Crystal, Symmetry, System, Functional, Remark, Result
amorphous SiO2 with 4.1 OH per nm², -, "reaction O-H* + MoO2Cl2 → O-MoO2Cl* + HCl at a full inhibitor layer of HCOOH (bound by HCOOH + OH* → CHO2* + H2O; 4.1 per nm²), less one molecule per cell,, 1.45 nm² cell", r2SCAN+rVV10, one patch of a glass that a learned potential made; the slab has a lower form, Bader partial charge on the reacting O atom in the transition-state structure -1.45 e; Bader partial charge on the reacting H atom in the transition-state structure 0.50 e; Bader partial charge on the reacting Mo atom in the transition-state structure 2.60 e; Bader partial charge on the reacting Cl atom in the transition-state structure -0.52 e
isolated system of one neutral carbon atom and one neutral tantalum atom, -, "lowest electronic state found, head-on collision, vs. center-of-mass energy", scalar-relativistic ωB97M-V, not checked against measurements, classical turning point at 300 eV 0.637 Å; classical turning point at 1000 eV 0.4371 Å; classical turning point at 3000 eV 0.2903 Å
polar orthorhombic ZrO₂, -, Ba_Zr, DD-RSH-CAM, -, (-/2-) CTL above the VBM 2.03 eV; (-/2-) CTL below the CBM 4.43 eV
cation-deficient wurtzite Al₀.₇₅Sc₀.₂₅N with 4.17% of cation sites vacant to compensate Zr on 12.5% of cation sites, -, "unstressed, disorder represented by a single Al₂₈Sc₁₂Zr₆N₄₈ quasirandom cell", r2SCAN+rVV10, -, density ρ 3.724 g cm⁻³; effective IR-active phonon frequency for E ⊥ c 586 1/cm; effective polar phonon frequency (∥ c) 412 1/cm
"GaN(10-10), with one F on each top Ga and one H on each top N", -, "etch step *GaF + *N + HF(g) + H2O(g) → *GaF-F + *N-H + H2O(g) (HF splitting its H-F bond over GaF and N, with H2O as the proton's relay), 0.99 nm² cell", r2SCAN+rVV10, not checked against measurements, reaction barrier with respect to the adsorbed reactant 2.21 eV; ΔE_TS (relative to the separated reactants) 0.86 eV; reverse activation energy from the adsorbed products 0.13 eV
"CH₃CH(CH)NCH(a) → CH₃CHCH(a) + HCN(a), CoAl(110), Al/Co termination", -, -, r2SCAN+rVV10//rev-vdW-DF2, not checked against measurements; the slab's lower magnetic state isn't used, "surface reaction energy ΔE, each adsorbate in its own cell -1.00 eV"
process TiI(g) + e⁻ → Ti⁺(g) + I(g) + 2e⁻, -, -, r2SCAN-D4//ωB97X-D3(BJ), "not checked against measurements; includes a large, rough spin-orbit shift", reaction threshold energy from thermochemistry at 0 K 9.86 eV
reaction RhCp(CO)2* → Rh(cyclo[CCHCHCHCH])(CO)2* + H* on Rh(111) precovered with 1.3 (Cp) per nm², -, simulation cell of 1.57 nm² in the surface plane, RPBE//rev-vdW-DF2, "it may split as it lands; the barrier may be too high, as the path starts above the reactants' lowest state", forward activation barrier from the adsorbed reactant 1.21 eV
Al(110) + 6.7 F/nm² (adsorbed on the bare surface), -, "reaction 1/2 F2(g) → F(surface), lateral cell area of 0.90 nm²", rev-vdW-DF2//r2SCAN+rVV10, "r2SCAN+rVV10 missed its lab check; a rebuilt layer, which a real surface needn't reach", "average ΔE of reaction over the coverage range from zero to the present coverage -4.56 eV; incremental reaction energy, averaged from 4.4 per nm² up to this coverage -4.65 eV"
MoP, "P6̄m2, No. 187", "free-standing wire, 0.44 nm across and running along [101̄0],, wire stoichiometry Mo₃P₃, 6 atoms in the 1D unit cell", r2SCAN, "partly reconstructed from the ideal cut; magnetic here, unlike the bulk, perhaps spuriously", mean relative bond-length change Δd/d_0 on relaxing the ideal bulk-truncated structure -2.5 %; maximum transverse internuclear separation d_max in the wire 3.3 Å
displacement of one H₂O from [Zn(H₂O)₆]²⁺(aq) by C₄H₄NO₂⁻(aq) to form [Zn(C₄H₄NO₂)(H₂O)₅]⁺(aq), -, "ligand, in any protonation state: succinimidate", PBE0-D3(BJ)/SMD//B3LYP-D4 with no outer waters, the same calculation in ωB97M-V/SMD missed its lab check; the method's mean absolute error on like measurements is 8.8 log units, log₁₀ K_bind (25 °C) 10.7
the gas-phase reaction PH2(NEt2) → PH3 + EtN=CHMe, -, -, CCSD(T)//PBE0-D3(BJ), not checked against measurements, one-step enthalpic barrier at 298 K 321.6 kJ/mol